Computed values

Calculations on C14H10IN in Cc with r2SCAN+rVV10 shifted to the HSE06 gap yield a refractive index n_b at 589 nm of 1.83, a RI at 589 nm (vibration direction 29° from a) of 1.88 and an index of refraction at 589 nm for light polarized 39° from the c-axis of 2.11.

Calculations on Pb2SeBr2 in R-3m with r2SCAN+rVV10 shifted to the HSE06 gap yield a n_o(589 nm) of 3.09 and a RI at 589 nm (along c) of 2.98.

Calculations on C4H14F5N2Sc in Ibam with r2SCAN+rVV10 shifted to the HSE06 gap yield an a-axis refractive index at 589 nm of 1.52, a refractive index n_b at 589 nm of 1.52 and a RI at 589 nm (along c) of 1.51.

Calculations on α-HgS with r2SCAN+rVV10 shifted to the HSE06 gap yield a n_o(589 nm) of 2.89 and a RI at 589 nm (along c) of 3.16. Experiment gives it a refractive index of 2.819 (cinnabar, at 671 nm, in the basal plane, natural) and a refractive index of 3.232 (point group 32, single crystal, at 630 nm, along c).

Calculations on LiAg2NbSe4 in P-42m with r2SCAN+rVV10 shifted to the HSE06 gap yield a n_o(589 nm) of 2.62 and a RI at 589 nm (along c) of 2.56.

Calculations on Rb2CdGeBr6 in R-3 with r2SCAN+rVV10 shifted to the HSE06 gap yield a n_o(589 nm) of 2.25 and a RI at 589 nm (along c) of 2.23.

Calculations on Tl2TiCl5 in Pmmm with r2SCAN+U+rVV10 shifted to the HSE06 gap yield an a-axis refractive index at 589 nm of 2.01, a refractive index n_b at 589 nm of 2.00 and a RI at 589 nm (along c) of 1.99.

Calculations on Zn3Mn3(AsO4)4 in P21/c with r2SCAN+U shifted to the HSE06 gap yield a refractive index n at 589 nm for polarisation normal to (100) of 1.80, a refractive index n_b at 589 nm of 1.84 and a RI at 589 nm (along c) of 1.85.

With r2SCAN+rVV10 shifted to the HSE06 gap, we obtain for ZnAlSbTe in R3m a n_o(589 nm) of 3.29 and a RI at 589 nm (along c) of 3.36.

Calculations on KYP2S6 in P-1 with r2SCAN shifted to the HSE06 gap yield a refractive index for 589 nm light polarised at an angle of 49° to the b-axis of 2.23, a RI at 589 nm (vibration direction 35° from a) of 2.32 and an index of refraction at 589 nm for light polarized 38° from the c-axis of 2.45.

Calculations on Be2I3Cl in Cm with r2SCAN+rVV10 shifted to the HSE06 gap yield an index of refraction at 589 nm for light polarized 42° from the c-axis of 1.89, a RI at 589 nm (vibration direction 16° from a) of 1.95 and a refractive index n_b at 589 nm of 1.97.

With r2SCAN shifted to the HSE06 gap, we obtain for GaVMo3S8 in R3m a n_o(589 nm) of 3.55 and a RI at 589 nm (along c) of 3.68.